Simulation summary

DFT (PBEsol) gives Mg₉Ca₂Ba in C2/m a DOS near EF (about ±0.4 eV) of 0.645 states/eV per atom. HSE12s predicts that the (010) surface of NbFeGe in Pnma (7.6 Å film) has a DOS near EF (about ±0.2 eV) of 0.319 states/eV per atom, a spin polarisation near the Fermi level of -9.25 % and a maximum spin magnetic moment on a single atom of 3.471 Bohr magnetons. DFT (PBEsol) gives Fe₆HfGe₄Si₂ in P6/mmm (remark: doubtful) a DOS near EF (about ±0.4 eV) of 0.899 states/eV per atom and a maximum spin magnetic moment on a single atom of 1.382 Bohr magnetons. r2SCAN meta-GGA gives the (11-20) surface of InZnHf₄C₂ in P-6m2 (slab thickness = 6.5 Å) a surface energy of 2.14 J/m^2. r2SCAN+SOC gives the (10-10) surface of La2Zn3Al6 in P-62m (6.7 Å film) a DOS near EF (about ±0.2 eV) of 0.601 states/eV per atom. HSE06 hybrid DFT gives a neutral H interstitial in Ca2Rh3As in R-3m (24-atom cell, from the pure elements) (remark: doubtful: it includes the strain energy of another functional's geometry) an energy of formation of -0.24 eV. rMS-RPBEl predicts that a Bi-on-Nb substitution (BiNb) in 1T-NbTe₂ (x_Bi = 25%) has a DOS near EF (about ±0.4 eV) of 0.576 states/eV per atom. r2SCAN meta-GGA predicts that a neutral vacancy on the Co sublattice (VCo) (site 2 of 4) in Co₈W₂NbTa in P3m1 (36-atom simulation cell, with respect to the elemental phases) (remark: doubtful: the cells may be in different spin or electronic states, so their differences needn't come from the stated change) has an energy of formation of -1.53 eV. SOGGA gives a Ba-on-La substitution (BaLa) in NiLaO₆At in P312 (sublattice concentration 1/6) (remark: doubtful: it includes the strain energy of another functional's geometry) a substitutional energy of 2.49 eV. r2SCAN meta-GGA predicts that the (11-20) surface of OsCrTlO₆ in P312 (slab thickness = 10.2 Å) has a maximum spin magnetic moment on a single atom of 2.244 Bohr magnetons. r2SCAN meta-GGA predicts that the (100) surface of PrCuSb2 in P4/nmm (4.3 Å film) has a DOS near EF (about ±0.2 eV) of 0.743 states/eV per atom, a spin polarisation near the Fermi level of 56.16 % and a maximum spin magnetic moment on a single atom of 2.209 Bohr magnetons. r2SCAN meta-GGA predicts that a neutral Zn-on-Ag antisite (14-fold site) in RhAg3Zn4 in P4/mmm (32-atom cell) has a DOS near EF (about ±0.4 eV) of 0.251 states/eV per atom. HSE06 hybrid DFT predicts that neutral antisite Mn on the Hf sublattice (MnHf) in Pd₉MnHf₂ in P4/mmm (24-atom simulation cell, with respect to the elemental phases) (remark: doubtful: it includes the strain energy of another functional's geometry) has an energy of formation of 2.40 eV. HSE06 hybrid DFT predicts that the (001) surface of Sn₂Ti₂Sc₂N in I4/mmm (slab thickness = 14.7 Å) has a DOS near EF (about ±0.2 eV) of 0.489 states/eV per atom. EV93 gives the (100) surface of In₄CuPd in I422 (slab thickness = 9.9 Å) (remark: doubtful) a DOS near EF (about ±0.2 eV) of 0.435 states/eV per atom. r2SCAN+D3(BJ) predicts that HfZrVSe6 in R3 (remark: doubtful: the cells may be in different spin or electronic states, so their differences needn't come from the stated change) has a DOS near EF (about ±0.4 eV) of 0.377 states/eV per atom, a spin polarisation near the Fermi level of 70.33 %, a maximum spin magnetic moment on a single atom of 1.467 Bohr magnetons and an E_mix (ref. Zr₂VSe₆ and Hf₂VSe₆, both R-3) of -4.302 meV per atom. r2SCAN meta-GGA predicts that a neutral Ni vacancy in La2CoNiN in P4/mmm (30-atom cell) has a DOS near EF (about ±0.4 eV) of 0.624 states/eV per atom. DFT (PBEsol) gives neutral interstitial Cu (Cuᵢ) in YK₂SbS₄ in P2/m (supercell size: 32 atoms) a total spin magnetic moment of the cell of 1 Bohr magnetons and a maximum spin magnetic moment on a single atom of 0.183 Bohr magnetons. r2SCAN+SOC gives AgRh₅La₈ in I-4 a DOS near EF (about ±0.4 eV) of 0.606 states/eV per atom. DFT-LDA gives a (100)-oriented film of In₄RbI₅ (slab thickness ca. 11 Å, Miller indices {310} in the underlying cubic lattice, Li substitution at the outermost In positions) an E_vac − E_CBM of 2.76 eV. r2SCAN meta-GGA predicts that a neutral Ga vacancy in BaPd3Ga2 in P6/mmm (36-atom cell) has a mean radial displacement of the defect's first coordination shell (positive outward) of 0.033 Å and a maximum host-atom displacement of 0.249 Å. HSE06 hybrid DFT gives the (10-10) surface of RhGe₄ in P3₁21 (slab thickness = 8.9 Å) a workfunction of 4.51 eV. HSE06 hybrid DFT gives a neutral vacancy on the Ta sublattice (VTa) in TaZrC₂ in R-3m (32-atom simulation cell, with respect to the elemental phases) (remark: doubtful: it includes the strain energy of another functional's geometry) an energy of formation of 6.51 eV. r2SCAN meta-GGA gives a neutral In-on-Ga antisite in Hf2Pd2Cu2InGa in P-4m2 (32-atom cell) a DOS near EF (about ±0.4 eV) of 0.357 states/eV per atom. r2SCAN meta-GGA gives the (110) surface of GaIrFeHf in F-43m (slab thickness = 8.7 Å) a DOS near EF (about ±0.2 eV) of 0.596 states/eV per atom, a spin polarisation near the Fermi level of -11.49 % and a maximum spin magnetic moment on a single atom of 2.885 Bohr magnetons. PET-MAD-S 1.6 (machine-learned potential) gives Zn₂KCsSbP in C2/m a Voigt–Reuss–Hill shear modulus of 23.40 GPa, a Hill-averaged Young's modulus of 56.60 GPa, a maximum phonon frequency at Γ (simulation cell) of 320.2 1/cm, an E_mix (ref. CsKZn₂Sb₂ and CsKZn₂P₂, both P-3m1) of 24.55 meV per atom, a Poisson's ratio νH in the Hill approximation of 0.210 and a polycrystalline longitudinal sound velocity of 3.872 km/s. DFT (PBEsol) predicts that a (110) film of NiFe (about 10 Å thick ({110} on the underlying cubic axes), with Mo for the outermost Fe) has a workfunction of 4.21 eV. HSE12 gives V₃NbO₈ in Cm a maximum spin magnetic moment on a single atom of 1.557 Bohr magnetons. r2SCAN meta-GGA predicts that Sr8SiGe3O16 in P1 has an E_mix (ref. Sr₂SiO₄ and Sr₂GeO₄, both P21/c) of 2.912 meV per atom. r2SCAN meta-GGA gives a Bi-on-Te substitution (BiTe) in Cd₂SeTe in I-42d (sublattice concentration 1/8) a computed ε(lowest unoccupied) − ε(highest occupied) of 0.000 eV. DFT-LDA gives a Cl-on-Te substitution (ClTe) (next to 5 Pb and 1 Sn) in SnPb₆Te₇ in R-3 (sublattice concentration 1/14) a computed widest gap in the density of states around EF of 0.384 eV and a computed ε(lowest unoccupied) − ε(highest occupied) of 0.000 eV. HSE06 hybrid DFT gives the (110) surface of AuLaBa₂ in P4mm (slab thickness = 5.5 Å) a DOS near EF (about ±0.2 eV) of 1.045 states/eV per atom.